Computed values

compound, symmetry, functional, result
TmP5 (thulium pentaphosphide), "P2_1/m, no. 11", r2SCAN+rVV10, bulk modulus 75 GPa
A15 niobium-tin (221) surface, -, r2SCAN+rVV10, surface energy 2.36 J/m²
LaSb3O9, P21/m, HSE06 hybrid DFT, theoretical band gap 3.31 eV
Bi2MnScO6, C2/c, HSE06 hybrid DFT, theoretical least direct gap 3.46 eV; density 7.79 g/cm³; energy above competing phases 50 meV/atom